Computed values

formula; functional; remark; conduction-band offset (Al0.8Ba0.2O0.85N0.37 minus GaN) [eV]
a-Al0.8Ba0.2O0.85N0.37/GaN; r²SCAN with hybrid band edges; "a learned potential made the glass; this method failed a lab check: barrier for electrons"; 1.68